First-principles data

Within r²SCAN, Te segregated at the Σ5 (210)[001] symmetric tilt grain boundary in fcc Cu (substituting on the most open Cu site, one solute atom per 0.86 nm²) (remark: this method missed its lab check) is found to have a solute segregation energy, referenced to a substitutional site in bulk Cu (negative values favour segregation) of -1.08 eV.